compound  symmetry  case  functional  remark  result
clean InN (10-10) facet  -  reaction Mg (adatom) + In (top layer) → Mg (top layer) + In (adatom) (an adatom's exchange into the top layer), 1.61 nm² cell  HSE06-D3(BJ)//r2SCAN+rVV10  not checked against measurements  reaction energy -0.98 eV; reaction energy (to the product, at the best site found) -1.38 eV
dissociation of adsorbed HCOOH into adsorbed COOH and H on F-precovered Mo(110) (10.7 F atoms per nm²)  -  1.12 nm² cell  rev-vdW-DF2  the layer has a lower arrangement that the search missed; the barrier may be too high, as the path starts above the reactants' lowest state; the layer rearranges into a higher form than its reference, and a lower one may exist  C-H distance in the transition state (breaking bond) 1.38 Å; magnitude of the transition state's imaginary frequency (rigid slab) 241 cm-1; net Bader charge on the adsorbate in the transition state -0.74 e; zero-point correction to the forward barrier -0.11 eV
Ni(CO)₂* → Ni(CO)* + CO* on Ni-terminated δ-Ni₂Si(100) (b < a < c)  -  -  harmonic transition-state theory on rev-vdW-DF2  this method missed its lab check on barriers  log10 of the forward rate constant in s⁻¹ (200 °C) 11.5; log10 of the forward rate constant in s⁻¹ (300 °C) 11.8; log10 of the forward rate constant in s⁻¹ (400 °C) 12.0; log10 of the backward rate constant in s⁻¹ (300 °C, per site at unit coverages) 8.4
gas-phase ligand exchange Pt(acac)2 + AlH(CH3)2 → PtH(acac) + Al(acac)(CH3)2  -  acac: acetylacetonate  PBE0-D3(BJ)//ωB97X-D3(BJ)  not checked against measurements  reaction enthalpy at 298 K -93.5 kJ/mol
polar o-phase (Pca21) HfO₂ (011) film with 8 layers of metal ions and vacuum on both sides  -  polar axis c, with 1 × (Cl⁻ added on the positive face and H⁺ added on the negative face) per 37 Å² cell  one-shot HSE06 on r2SCAN+rVV10 orbitals and geometries  not checked against measurements  surface energy (mean of both faces, relative to the crystal and free HCl at 0 K) 1.0 J/m²; energy relative to the bulk monoclinic (P21/c) phase and free HCl at 0 K 375.3 meV per cation; energy of the crystal that it was cut from relative to the bulk monoclinic (P21/c) phase 71.9 meV per cation
clean CoSi₂(111) with the surface stacking sequence Si/Co/Si  -  surface Co atom (bonded to 7 Si, and to Ge of the adsorbate; 0.5 Å below the adsorbate-free surface's top heavy atom) beside reacted GeH4 (split into GeH2 (on Co and Si) and 2 × H (on Si)), coverage 0.91 per nm²  r2SCAN ΔSCF on r2SCAN+rVV10 geometries  its lab check passed, but had no case like this; its calibration, in a metal, may not carry over; other products may be lower  core-level Co 2p3/2 binding energy (from the Fermi level, calibrated to one measured line) 778.64 eV
Si dangling bond (backed by three N) near the interface of SiO2 on Si3N4  -  2.0 Å into the amorphous Si3N4 from interface 1, total charge 0, reaction: Si-H → bare Si + H on a nearby anion  r2SCAN + harmonic transition-state theory  one path at one site in one model; only H's modes are counted; no tunnelling; not checked against measurements  kinetic isotope effect on the forward rate, hydrogen over deuterium (at 125 °C) 2.0; kinetic isotope effect on the forward rate, hydrogen over deuterium (at 400 °C) 1.7
amorphous InGaZnO4 of low density (5.24 g/cm³)  -  O atom (bonded to 1 Ga and 3 Zn; 3.89 Å from the defect) at interstitial H (charge +1; as a hydroxyl; nearest metals Ga at 2.3 Å, Zn at 2.6 Å, Zn at 2.8 Å, Ga at 3.3 Å and In at 3.5 Å)  r2SCAN  such values missed their lab check; a learned potential made the glass  quadrupole coupling C_Q of ¹⁷O -2.19 MHz; field-gradient asymmetry η 0.87
gas-phase ion-pair formation e⁻ + SnH3(NMe2) → SnH2(NMe2)⁺ + H⁻ + e⁻  -  -  r2SCAN-D4//ωB97X-D3(BJ)  not checked against measurements  thermochemical threshold energy at 0 K 8.86 eV
isolated Ni atom adsorbed on the clean α-Al₂O₃(0001) surface  -  unreacted with the surface  PBEsol  the same calculation in r2SCAN+rVV10 missed its lab check  binding energy against the free atom (positive if bound) 1.98 eV
extra In atom in amorphous fluorosilicate glass (SiOF) with 7% F  -  charge +1, mean over cells  r2SCAN  the glass is a bond-switching model  Bader charge of In (at the start of migration) 0.95 e; net spin moment (at the start of migration) 0 μB; distance from In to its nearest atom (at the start of migration) 2.73 Å; strain energy of the glass (at the start of migration) 0.23 eV
polar orthorhombic (Pca21) Hf0.5Zr0.5O2 with La on 12.5% of the cation sites and compensating vacancies on 3.12% of the O sites  -  (001) film at 0% biaxial strain, one quasi-random Hf14Zr14La4O62 cell  r2SCAN+rVV10  -  volume per cation site 34.87 Å³; mean polar displacement of the anions from their fluorite sites 0.216 Å; mean in-plane stress (positive if tensile) -0.1 GPa
the gas-phase silylation Ru(EtCp)2 + SiH4 → Ru(EtCp)(SiH3) + EtCpH  -  EtCpH: 1-ethylcyclopentadiene  ωB97M-V//ωB97X-D3(BJ)  not checked against measurements  reaction enthalpy at 298 K 300.8 kJ/mol; Gibbs energy of reaction at 100 °C and 1 bar 275.2 kJ/mol; Gibbs energy of reaction at 200 °C and 1 bar 268.0 kJ/mol; Gibbs energy of reaction at 300 °C and 1 bar 260.8 kJ/mol; Gibbs energy of reaction at 400 °C and 1 bar 253.5 kJ/mol
wurtzite zinc(II) oxide  -  vanadium substituting for zinc, in the growth that favours it most, with chemical potentials relative to the elements of -1.91 eV for V and 0 eV for Zn  r2SCAN with HSE06 band edges  not checked against measurements  formation energy with Fermi level at valence band top (charge +2) -3.53 eV; formation energy with Fermi level at valence band top (charge +1) -1.92 eV; formation energy with Fermi level in mid gap -0.98 eV
wurtzite gallium(III) nitride  P6₃mc  (V_N + P_N) complex, in its lowest form at each charge  HSE06  not checked against measurements  change in formation energy at a hydrostatic volume change of -1.5% (charge 0) 222 meV; change in formation energy at a hydrostatic volume change of +1.5% (charge 0) -227 meV; change in formation energy at -2% biaxial strain in the (001) plane (charge 0) 332 meV; change in formation energy at +2% biaxial strain in the (001) plane (charge 0) -448 meV; change in formation energy at -1% strain under uniaxial stress along [100] in the most favourable orientation (charge 0) 9 meV; change in formation energy at +1% strain under uniaxial stress along [100] in the most favourable orientation (charge 0) -98 meV
gas-phase dissociative ionization e⁻ + Sn(tBu)(NMe2) → Sn(NMe2)⁺ + tBu + 2 e⁻  -  -  ωB97M-V//ωB97X-D3(BJ)  not checked against measurements  thermochemical threshold energy at 0 K 8.23 eV
amorphous phase of In-Ga-Zn-O with 1:1:4 cation stoichiometry  -  Ga atom (bonded to 4 O; 3.69 Å from the defect) at an O vacancy holding one H (charge -1; as H on metal; the missing O was bonded to 1 In, 1 Ga and 1 Zn; nearest metals Ga at 2.0 Å, In at 2.1 Å, Zn at 2.4 Å, In at 3.2 Å and Zn at 3.5 Å)  r2SCAN  such values missed their lab check; a learned potential made the glass; it may ionize in a larger cell; metals trap two of the electrons, and in HSE06 such forms are almost never as stable as charge +1  quadrupole coupling C_Q of ⁷¹Ga 11.1 MHz; field-gradient asymmetry η 0.63
amorphous In-Ga oxide (In:Ga = 1:1)  -  O atom (bonded to 3 In at 2.04 to 2.10 Å), defect-free, quenched sample 1  r2SCAN with semicore states  such values missed their lab check; a learned potential made the glass  quadrupole coupling C_Q of ¹⁷O 5.16 MHz
bare Ir(111) surface  -  surface Ir atom (bonded to 9 Ir, and to O of the adsorbate; 0.1 Å above the adsorbate-free surface's top heavy atom) beside intact adsorbed SiMe3(OMe), coverage 0.98 per nm²  r2SCAN+rVV10  -  shortest bond length Ir-Ir 2.71 Å; longest bond length Ir-Ir 2.73 Å; bond length Ir-O (to the adsorbate) 2.38 Å
the gas-phase silylation Cu(Me-amd) + SiH4 → Cu(SiH3) + HMe-amd  -  HMe-amd: N,N'-dimethylacetamidine, Me-amd: N,N'-dimethylacetamidinate  CCSD(T)//ωB97X-D3(BJ)  not checked against measurements  reaction enthalpy at 298 K 5.1 kJ/mol
gas-phase DEA reaction (COF)₂ + e⁻ → CFCFO + O⁻  -  parent molecule: oxalyl fluoride  B2GP-PLYP-D3(BJ)//ωB97X-D3(BJ)  not checked against measurements; a ground state's spin is unsure  thermochemical threshold energy at 0 K 6.33 eV
Si:N (Fd-3m, 3.12 at.% substitutional, N_N = 1.5×10²¹ cm⁻³)  -  periodic array of neutral dopants, at the undoped r2SCAN lattice, site symmetry 3m, no spin-orbit coupling  LAK on r2SCAN geometries  not checked against measurements; another form is close in energy, and other methods may prefer it; one dopant per cell can't show mixed charge states  number of free carriers per dopant in the host's bands 0.00
gaseous GeMe3(SMe)  -  -  PBE0-D3(BJ)  -  Ge-C distance (centre to ligand) 1.944 Å; Ge-S distance (centre to ligand) 2.230 Å; intrinsic atomic orbital charge on the central Ge 0.95 e; Bader charge on the central Ge 1.58 e
elementary step CHCN* → CH* + CN* on TiN(100) with mixed N/Ti termination  -  -  optB88-vdW//rev-vdW-DF2  not checked against measurements  reaction energy (each species adsorbed separately) 1.18 eV